DFT results

Sc2AlIn3N6 (space group P1, triclinic) / MACE-MPA-0 (machine-learned potential) / speed of sound (shear waves, polycrystal): 3.115 km/s / elastic-constant Debye temperature TD: 425.3 K
Pd3PtAs8 (space group R-3, rhombohedral) / PET-OMAD-S (machine-learned potential) / speed of sound (shear waves, polycrystal): 2.667 km/s / elastic-constant Debye temperature TD: 338.4 K
MgMn6Sn5Ge (space group P6mm, hexagonal) / PET-OMat-S (machine-learned potential) / speed of sound (shear waves, polycrystal): 2.567 km/s / elastic-constant Debye temperature TD: 328.7 K
Na3Ba3BiP2 (space group P-6) / SevenNet-l3i5 (machine-learned potential) / speed of sound (shear waves, polycrystal): 1.921 km/s / elastic-constant Debye temperature TD: 200.2 K